Simulation summary

Task: estimate the PBEsol on r2SCAN geometries result for Os_i diffusion in palladium silicide [P-62m, No. 189] (remark: not checked against measurements; the whole cell distorts, so it may depend on the cell's size).
Answer: activation energy for migration within the (001) plane 2.45 eV, migration barrier in all three dimensions 3.33 eV, solution energy at the highest saddle point, relative to bulk Os 4.54 eV and direct interstitial hopping barrier (no intermediate substitutional configuration) 2.95 eV

Q: What does GGA-PBEsol give for diffusion of the pair of substitutional Sn and a vacancy on Cu sites in bulk θ-CuAl2 (remark: not checked against measurements; the defect's lowest form includes an antisite, and might come apart; a path might leave an antisite behind)?
A: The migration activation energy is 1.45 eV.

Q: What does RPBE on r2SCAN geometries give for platinum diffusion via vacancies in tantalum mononitride [P-6m2, No. 187] (occupying the N lattice site, associated with a missing N atom) (remark: not checked against measurements; an upper bound; activation energies built on it missed their lab check)?
A: The activation energy for migration within the (001) plane is 4.00 eV, the Em (3D), upper bound is 4.05 eV and the maximum saddle-point energy of the dopant-moving jumps, with the lowest dopant–vacancy pair as zero is 1.14 eV.

Q: What does RPBE+D4 give for diffusion of the interstitial H along the coincidence interface of Al-terminated θ-CuAl2(001) with two sheets of graphene (coincidence lattice of 3:20 surface meshes, azimuthal rotation 15°, graphene strained by 3.5% and -0.4%) (remark: the same calculation in r2SCAN missed its lab check; an idealized interface; its electronic state is unsure; its dispersion energy is unsure)?
A: The [010] migration barrier is 0.59 eV and the [-100] migration barrier is 0.59 eV.

Task: estimate the optB86b-vdW on r2SCAN geometries result for sodium diffusion via vacancies in tungsten [Pm-3n, No. 223] (occupying the W lattice site, associated with a missing W atom) (remark: not checked against measurements).
Answer: migration barrier Em (∥ [010]) 3.27 eV, Em (3D), upper bound 3.47 eV, maximum saddle-point energy of the dopant-moving jumps, with the lowest dopant–vacancy pair as zero 2.73 eV and solute–vacancy binding energy (positive = attractive) 1.04 eV

Task: estimate the RPBE on r2SCAN geometries result for Ir migration by the vacancy mechanism in TiSi2 [Fddd] (on Ti's site, paired with a vacancy of Ti, axes a < b < c) (remark: not checked against measurements; an upper bound; activation energies built on it missed their lab check).
Answer: migration barrier Em (∥ [1-10]) 3.82 eV, Em (3D), upper bound 4.06 eV and maximum saddle-point energy of the dopant-moving jumps, with the lowest dopant–vacancy pair as zero 3.73 eV

Q: What does r²SCAN give for diffusion of the interstitial N along the coincidence interface of Si-terminated NiSi2(111) with Ta-terminated WC-type TaN(0001) (matched at 7:12 surface cells, rotated by 10.9°, TaN strained by -1% and -1%) (remark: this method missed its lab check; an idealized interface)?
A: The [-101] migration barrier is 1.92 eV, the [1-21] migration barrier is 1.92 eV, the minimum migration barrier over directions, relative to the bulk value is 1.50 eV and the migration barrier in the easiest direction minus the bulk's, plus the segregation energy is -0.81 eV.

Q: What does RPBE give for diffusion of the pair of substitutional Sb and a vacancy on Si sites along the coincidence interface of tetragonal WSi2(110) with Ti-terminated TiN(111) (matched at 4:9 surface cells, rotated by 0.2°, TiN strained by 1.2% and 0.4%) (remark: the same calculation in r2SCAN missed its lab check; an idealized interface)?
A: The [-111] migration barrier is 2.44 eV, the Em in the plane, perpendicular to [-111] is 2.44 eV, the minimum migration barrier over directions, relative to the bulk value is 1.46 eV and the migration barrier in the easiest direction minus the bulk's, plus the segregation energy is 0.46 eV.

Task: estimate the optB86b-vdW on r2SCAN geometries result for iridium diffusion via vacancies in zirconium [P63/mmc, No. 194] (occupying the Zr lattice site, associated with a missing Zr atom) (remark: not checked against measurements).
Answer: activation energy for migration within the (001) plane 1.01 eV, Em (3D), upper bound 1.08 eV, maximum saddle-point energy of the dopant-moving jumps, with the lowest dopant–vacancy pair as zero 1.01 eV and solute–vacancy binding energy (positive = attractive) 0.29 eV

Task: estimate the PBEsol on r2SCAN geometries result for beryllium diffusion via vacancies in molybdenum monocarbide [P-6m2, No. 187] (occupying the Mo lattice site, associated with a missing Mo atom) (remark: not checked against measurements; activation energies built on it missed their lab check).
Answer: activation energy for migration within the (001) plane 2.54 eV, Em (3D), upper bound 3.29 eV and maximum saddle-point energy of the dopant-moving jumps, with the lowest dopant–vacancy pair as zero 0.26 eV

Q: What does optB86b-vdW on r2SCAN geometries give for calcium diffusion via vacancies in tantalum disilicide [P6222, No. 180] (occupying the Si lattice site, associated with a missing Si atom) (remark: not checked against measurements; activation energies built on it missed their lab check)?
A: The migration barrier Em (∥ [001]) is 1.94 eV, the Em (3D), upper bound is 2.16 eV and the maximum saddle-point energy of the dopant-moving jumps, with the lowest dopant–vacancy pair as zero is 1.77 eV.

Q: What does optB86b-vdW on r2SCAN geometries give for iridium diffusion via vacancies in tantalum monocarbide [Fm-3m, No. 225] (occupying the Ta lattice site, associated with a missing Ta atom) (remark: not checked against measurements; activation energies built on it missed their lab check)?
A: The migration barrier in all three dimensions is 4.75 eV and the maximum saddle-point energy of the dopant-moving jumps, with the lowest dopant–vacancy pair as zero is 2.40 eV.